Simulation summary

According to HSE06, Al6AsP5 (R3) has an absorption edge at α = 10 μm⁻¹ of 4.076 eV, a power reflection coefficient at 589 nm of 23.62 %, a real refractive index (589 nm) of 2.891, a 589 nm extinction coefficient of 0.000 and a 193 nm extinction coefficient of 3.060. According to OFR2, the SrNi2Ge(11-20) surface (R-3m) (8.2 Å thick) has a work function Φ of 3.4 eV.